Computed values

When an O atom (bonded to 2 In and 1 Ga; 2.79 Å from the defect) at an O vacancy (charge +2; the missing O was bonded to 1 In, 1 Ga and 1 Zn; nearest metals Zn at 2.3 Å, In at 2.6 Å, Ga at 2.7 Å, Zn at 3.2 Å and In at 3.4 Å) in amorphous form of InGaZnO₄ is calculated with r2SCAN (remark: such values missed their lab check; a learned potential made the glass), the C_Q(¹⁷O) is 5.14 MHz and the electric-field-gradient (EFG) asymmetry η is 0.79.